Simulation summary

Formula, Space group, System, Method, Remark, Surface energy γ [J/m^2]
hexagonal Fe3NiP2(10-11) surface, P-62m, -, r2SCAN, -, 1.54
Pt5SiSb, P4/mmm, (112) surface, r2SCAN, -, 1.30
trigonal BiCrTeO6(0001) surface, P-31c, -, r2SCAN, may be polar, 1.49
trigonal Li2PbF6(10-11) surface, P-31m, -, r2SCAN, -, 0.46